First-principles data

Calculations on PdSnTe (space group Pbca) with r²SCAN yield a ΔE_f of -0.45 eV per atom.